With DFT-PBE, we obtain for PtZn2 (space group Fm-3m, cubic) an elastic constant C44 of 14.62 GPa, a Poisson's ratio (Hill average) of 0.442 and a longitudinal speed of sound in a polycrystal of 3.456 km/s.